Compound	Symmetry	Case	Method	Remark	Result
MnCo2Ga3 intermetallic	P-3m1	-	r2SCAN	-	incompressibility 154 GPa
YOsAl2 intermetallic	Cmcm	-	r2SCAN	-	density ρ 7.19 g/cm^3; energy above the convex hull of competing phases 93 meV atom⁻¹; cohesive energy of the solid 5.39 eV/atom; total density of states (TDOS) at EF 0.71 per eV per atom
6R-TaS2	-	-	r²SCAN+rVV10	-	layer exfoliation energy 24.5 meV/Å²
FeIr2 intermetallic	Immm	-	r2SCAN	-	incompressibility 279 GPa
BiBaTlTeO6	F-43m	-	r²SCAN+rVV10	-	density ρ 8.43 g/cm^3; energy above the convex hull of competing phases 26 meV atom⁻¹; cohesive energy of the solid 4.32 eV/atom
TlCdZr12C6Te4	Amm2	-	r2SCAN	-	V/N 18.3 A^3/atom
HeBa4Sc4O10	P4/mmm	-	r2SCAN	-	density ρ 5.21 g/cm^3; cohesive energy of the solid 5.97 eV/atom
Cs2Pt4Ge3Si	Amm2	-	r2SCAN	-	net magnetization 0.00 μ_B/atom
Sc3PdCu intermetallic	P4/nmm	(111) face	r2SCAN	-	surface formation energy 1.35 J m⁻²
copper niobium selenide (CuNbSe2)	Pnnm	compare: mixture	RPBE	-	GGA-RPBE atomic volume 19.60 A^3/atom; formation energy computed using the RPBE functional -0.530 eV/atom
CrIn14Ge6S28	P1	-	r²SCANh	-	formation energy from the elements -0.60 eV/atom
barium nickel niobium oxide (Ba2NiNbO6)	P63/mmc	-	r²SCAN+U	-	formation energy from the elements -2.74 eV/atom
TcTa7ZnCu7N16	C2/m	-	r2SCAN	the magnetic order is undecided	net magnetization 0.09 μ_B/atom
Tl2Si3O7	P-421m	-	r2SCAN	-	net magnetization 0.00 μ_B/atom
Zn7GeS12H12Cl4(110)	C2	-	r2SCAN	-	surface formation energy 0.27 J m⁻²
In7HgCu7BaO16	C2/m	-	HSE06	-	formation energy from the elements -1.22 eV/atom